DFT results

When a (0001) slab of β-silicon nitride (t_film = 7.3 Å) is calculated with DFT (PBE), the electron affinity (EA) is 3.95 eV. Measurements on Si3N4 (amorphous) find an electron affinity of 2.1 eV. When Nb substituting for Re in cubic ReO3 in Pm-3m (1 in 8) is calculated with DFT (PBEsol) (remark: doubtful), the N(E) within ~0.4 eV of EF is 0.243 states/eV per atom. When a free-standing 2D crystal of monoclinic MgHgI4 in P2_1/m (1-layer) is calculated with DFT-LDA, the me* is 0.54 m_0. We ran SevenNet-0 (machine-learned potential) on the (100) surface of YNi2Si2 in I4/mmm (4.0 Å film) and found that its E_surf is 1.42 J/m^2. We ran DFT (PBEsol) on a neutral Nb-site vacancy (V_Nb) (site 1 of 2) in monoclinic LaYNb2O8 in C2 (24-site supercell) and found that its total spin magnetic moment of the cell is 1 Bohr magnetons and its maximum local spin moment is 0.340 Bohr magnetons. We ran HSE06@PBE on a (110) slab of orthorhombic GeSiO4 in C222_1 (t_film = 15.2 Å) and found that its electron affinity (EA) is 3.62 eV. When a (010) slab of orthorhombic VMo3 in Cmmm (t_film = 4.4 Å) is calculated with PET-OMAD-S (machine-learned potential), the E_surf is 2.85 J/m^2. We ran DFT-LDA on a free-standing 2D crystal of β-indium monoselenide in P6_3/mmc (1-layer) and found that its harmonic mean of the directional hole effective masses is 3.558 m_0. When the (100) surface of Mo2SiGe in P21 (4.9 Å film) is calculated with PET-OMat-S (machine-learned potential), the E_surf is 1.78 J/m^2. We ran PET-OMat-S (machine-learned potential) on MnFePtCo in P4mm and found that its volume per atom is 13.2 A^3/atom. When a (11-20) slab of trigonal Zn4SSe2Te in P3m1 (t_film = 10.2 Å) is calculated with DFT (PBE), the average nearest-neighbor distance ⟨dNN⟩ is 2.421 angstrom, the distance between the top and bottom atomic planes of the slab is 9.133 angstrom and the minimum nearest-neighbour distance is 2.260 angstrom. We ran DFT-LDA on a (110) slab of 3C-silicon carbide in F-43m (H-terminated 20.1 Å slab) and found that its theoretical direct band gap is 1.624 eV. When bulk SiC (cubic, F-43m) is measured, the smallest direct gap is 6.0 eV (300 K). We ran MACE-MPA-0 (machine-learned potential) on Cu2Ag2SO in Cmm2 and found that its Debye temperature (elastic) is 108.3 K. We ran MACE-MPA-0 (machine-learned potential) on a neutral O-site vacancy (V_O) (next to 3 Al and 1 Zn) in cubic CdZnAl4O8 in F-43m (28 atoms per supercell, pure elements as reference) and found that its formation energy E_f is 6.50 eV. When tetragonal Ba2SrCaNb4O12 in I4/mmm is calculated with optB86b-vdW (remark: doubtful: it includes the strain energy of another functional's geometry), the ΔEf is -3.00 eV per atom. We ran DFT (PBE) on a (111) slab of cubic CuAl3 in Pm-3m (t_film = 11.4 Å) and found that its vacuum work function is 3.98 eV. When a neutral B vacancy in calcite-type InBO3 in R-3c (40-atom cell, from the pure elements) is calculated with DFT (PBEsol), the formation energy E_f is 10.77 eV. We ran HSE06+D3(BJ) on a (11-20) slab of indium(III) nitride (InN) (t_film = 7.1 Å) and found that its IP is 5.89 eV. When S on the As site (S_As) (site 1 of 4) in monoclinic Al5As4Sb in Cm (1/12 substitution) is calculated with DFT (PBEsol) (remark: doubtful), the total spin magnetic moment of the cell is 0.001 Bohr magnetons and the maximum local spin moment is 0.000 Bohr magnetons. When monoclinic AlIn2Ga3P6 in Cm is calculated with PET-MAD-S 1.6 (machine-learned potential), the Hill-averaged shear modulus GH is 40.74 GPa, the VRH Young's modulus is 102.7 GPa, the maximum zone-centre vibrational frequency of the computational cell is 473.3 1/cm, the mixing energy relative to InGaP2 and AlGaP2 in the Cm structure is -1.437 meV/atom, the Voigt-Reuss-Hill Poisson ratio ν_VRH is 0.261 and the Vickers hardness predicted by an empirical model is 6.151 GPa. When a free-standing 2D crystal of tetragonal cadmium(II) chloride (CdCl2) in P-4m2 (2-layer-thick film) is calculated with PBE0@PBE, the IP is 9.26 eV. When Cd on the Sb site (Cd_Sb) (5-fold site) in orthorhombic SrCu2Sb2 in Cmme (1/12 substitution) is calculated with r2SCAN meta-GGA, the length of lattice vector a is 6.499 angstrom, the cell parameter along the b axis is 6.536 angstrom, the lattice constant c is 10.58 angstrom, the mean distance between the dopant and its 5 nearest neighbours is 2.730 angstrom and the change in cell volume per atom is 0.148 %. When a free-standing 2D crystal of monoclinic SnPtS2Se2 in Pm (3-layer-thick film) is calculated with PBE+D3(BJ) (remark: doubtful), the me* is 0.90 m_0. We ran DFT-LDA on HfTi2N3 in Immm (remark: doubtful: it includes the strain energy of another functional's geometry) and found that its ΔEf is -2.14 eV per atom.